Computed values

1. Li3H3ICl2Br3 [Cm]: DFT-LDA formation energy -1.36 eV/atom
2. BaAg2SiSe4 [I-42m]: SCAN (remark: doubtful: it includes the strain energy of another functional's geometry) formation energy -0.88 eV/atom
3. Nb3Ir5 [Amm2]: GGA-PBEsol formation energy -0.54 eV/atom
4. delta-Pd2Al3 [P-3m1]: MACE-MPA-0 (machine-learned potential) formation energy -0.75 eV/atom